Relaxed structures from a DFT study of one impact of a neutral 25 eV Cl atom on Si(100)-(2×1), with one F on each dimer atom; incident along the normal, on a line that passes 1.31 Å from Si 2.5 Å below the top and 0.63 Å from Si 3.9 Å below the top

They can include metastable forms, forms that only their symmetry keeps from distorting, and reference structures, such as a clean host or a free molecule. Many lattices were held, and may come from another functional. Learned potentials proposed many of the starting structures, and made any amorphous part.

A slab after an impact (1 Cl, 16 F, 32 H and 144 Si atoms, net moment 1 μB), relaxed in r2SCAN with the first 64 atoms held:
193
Lattice="10.8715 10.8715 0 -10.8715 10.8715 0 0 0 27.2" pbc="T T F"
H 0.805 0.805 2.004
H 1.912 1.912 2.004
H -1.914 3.522 2
H 3.523 3.523 2.004
H -0.804 4.632 2
H 4.63 4.63 2.004
H -4.63 6.241 2.004
H 0.804 6.24 2
H 6.241 6.241 2.004
H -3.523 7.348 2.004
H 1.914 7.35 2
H 7.348 7.348 2.004
H -7.35 8.957 2
H -1.912 8.959 2.004
H 3.522 8.957 2
H 8.959 8.959 2.004
H -6.24 10.068 2
H -0.806 10.066 2.004
H 4.632 10.068 2
H 10.066 10.066 2.004
H -4.632 11.675 2
H 0.805 11.677 2.004
H 6.24 11.675 2
H -3.522 12.786 2
H 1.912 12.784 2.004
H 7.35 12.786 2
H -1.914 14.393 2
H 3.523 14.395 2.004
H -0.804 15.503 2
H 4.63 15.502 2.004
H 0.804 17.111 2
H 1.914 18.221 2
Si 0 0 2.927
Si -2.718 2.718 2.927
Si 2.718 2.718 2.927
Si -5.436 5.436 2.927
Si 0 5.436 2.927
Si 5.436 5.436 2.927
Si -8.154 8.154 2.927
Si -2.718 8.154 2.927
Si 2.718 8.154 2.927
Si 8.154 8.154 2.927
Si -5.436 10.872 2.927
Si 0 10.872 2.927
Si 5.436 10.872 2.927
Si -2.718 13.589 2.927
Si 2.718 13.589 2.927
Si 0 16.307 2.927
Si -1.359 1.359 4.286
Si -4.077 4.077 4.286
Si 1.359 4.077 4.286
Si -6.795 6.795 4.286
Si -1.359 6.795 4.286
Si 4.077 6.795 4.286
Si -9.513 9.513 4.286
Si -4.077 9.513 4.286
Si 1.359 9.513 4.286
Si 6.795 9.513 4.286
Si -6.795 12.231 4.286
Si -1.359 12.231 4.286
Si 4.077 12.231 4.286
Si -4.077 14.948 4.286
Si 1.359 14.948 4.286
Si -1.359 17.666 4.286
Si -2.719 5.435 5.635
Si 0 8.155 5.636
Si 5.39 8.175 5.621
Si -8.159 10.869 5.627
Si 2.723 10.874 5.643
Si 8.127 10.921 5.616
Si 0.023 13.542 5.62
Si -5.432 13.594 5.629
Si 5.43 13.584 5.644
Si 2.766 16.282 5.617
Si 0.003 2.712 5.657
Si 2.726 5.432 5.66
Si -5.445 8.159 5.658
Si -2.723 10.882 5.66
Si -2.686 16.339 5.669
Si -0.034 18.993 5.669
Si 9.478 9.583 6.941
Si -1.327 14.886 6.947
Si 1.426 17.633 6.942
Si -1.373 4.079 7
Si -4.075 6.782 7
Si 1.352 6.804 7.001
Si 6.734 6.827 6.951
Si -6.814 9.535 7.015
Si -1.353 9.506 7.002
Si 4.064 9.528 7.019
Si -9.493 12.217 7.014
Si 1.375 12.213 7.017
Si 6.769 12.236 7.02
Si -4.097 12.254 7.02
Si -6.772 14.931 7.019
Si 4.081 14.923 7.02
Si -1.349 17.679 7.677
Si 7.988 8.331 8.258
Si 0.172 16.141 8.254
Si -0.02 5.449 8.351
Si -2.712 8.139 8.354
Si 2.696 8.174 8.37
Si 0.018 10.849 8.371
Si -5.473 10.909 8.388
Si 5.412 10.883 8.407
Si -8.121 13.561 8.388
Si -2.721 13.617 8.374
Si 2.729 13.559 8.402
Si 8.124 13.605 8.366
Si -5.406 16.303 8.375
Si 5.451 16.279 8.364
Si 2.696 19.027 8.361
Si 0 21.728 8.36
Si 1.353 4.074 9.654
Si 4.073 6.79 9.662
Si -4.093 9.511 9.658
Si -1.367 12.224 9.664
Si 9.504 12.23 9.659
Si 4.072 17.659 9.653
Si -1.371 6.788 9.753
Si -9.508 9.526 9.775
Si 1.351 9.505 9.796
Si 6.754 9.543 9.788
Si 4.066 12.219 9.803
Si 1.382 14.898 9.776
Si 6.783 14.938 9.793
Si -4.061 14.961 9.813
Si -6.789 12.242 9.855
Cl -1.493 17.541 10.921
Si -0.013 2.72 10.982
Si 2.709 5.435 10.983
Si -5.451 8.145 10.987
Si -2.727 10.861 10.988
Si 8.193 10.883 11.05
Si 2.723 16.336 11.027
Si -2.718 5.441 11.148
Si -0.023 8.13 11.149
Si 5.42 8.095 11.054
Si -0.06 13.57 11.056
Si -8.178 10.857 11.222
Si 2.709 10.861 11.193
Si -5.413 13.607 11.23
Si 5.422 13.576 11.187
Si -2.929 16.094 11.556
Si 0.335 19.376 11.594
Si -1.325 4.042 12.428
Si 1.373 6.735 12.43
Si -4.126 6.828 12.425
Si -1.424 9.522 12.427
Si 1.247 1.405 12.475
Si 4 4.145 12.476
Si -6.772 9.405 12.483
Si 4.105 9.44 12.475
Si -4.013 12.148 12.492
Si 6.835 12.18 12.472
Si 1.289 12.258 12.475
Si 4.021 14.991 12.463
Si 9.466 9.657 12.63
Si 1.477 17.607 12.581
Si 6.61 6.808 12.658
Si -1.349 14.756 12.662
Si 2.191 3.211 13.631
Si 0.485 4.925 13.633
Si -3.235 8.629 13.63
Si -4.953 10.329 13.635
Si -2.31 2.331 13.69
Si -5.864 5.872 13.671
Si 3.107 7.684 13.68
Si 7.637 8.641 13.734
Si 5.923 10.355 13.661
Si -0.464 11.249 13.677
Si 2.201 14.081 13.658
Si 0.484 15.793 13.724
Si -0.572 0.652 13.792
Si 4.759 5.952 13.786
Si -7.557 7.573 13.761
Si -2.197 12.903 13.797
F -2.83 2.835 15.129
F -2.868 8.247 15.15
F 2.58 2.845 15.15
F 0.119 5.285 15.158
F 2.677 8.114 15.168
F -5.328 10.685 15.158
F 5.532 10.721 15.176
F -0.016 10.798 15.153
F 2.581 13.704 15.173
F 5.433 16.299 15.157
F -0.126 0.377 15.313
F 5.044 5.558 15.32
F -7.889 7.909 15.3
F 7.99 8.316 15.271
F -2.583 13.19 15.332
F 0.172 16.182 15.255
